Formula & Case & Method & Remark & Result \\
\hline
α-cristobalite SiO2(101) with 4.9 single silanols per nm² & band of the rock of CH3 bonded to C (the lower in wavenumber of 2 such; 2 modes per cell) at the reacting site after the step O-H* + Hf(MeCp)2Me(OMe) → O-Hf(MeCp)2(OMe)* + CH4, 1.6 nm² cell & PBEsol & such values missed their lab check in r2SCAN+rVV10; the product may have lower forms & intensity-weighted average harmonic wavenumber 951 1/cm \\
clean Si0.25Ge0.75(001)-2×1 & band of the Si-H stretch of SiH bonded to two Ge and Si (one mode per cell) at the reacting site after the step SiH2Cl2(g) → SiHCl2* + H* (at the two atoms of one dimer (bare Si and bare Si)), 2.5 nm² cell & PBEsol & the product may have lower forms & vibrational frequency in the harmonic approximation 2088 1/cm \\